According to GGA-PBEsol, Al2PAs (R3m) has a lowest zone-center optical phonon frequency (negative if imaginary) of 85.77 cm^-1.